Calculated properties

Within r2SCAN+rVV10, Pt/Cu(110) (single adatom, 1.5% biaxial compression) is found to have a nearest-neighbor Cu distance at the saddle point of the minimum-barrier hop of 2.37 Å, a Δz from the clean surface's topmost atom, at the saddle point of the hop with the lowest activation energy of 1.16 Å, a q_Bader at the saddle point of the easiest hop of -0.59 e and an abs(m_s) of the adatom from Hirshfeld partitioning, saddle point of the lowest-barrier hop of 0.00 Bohr magnetons.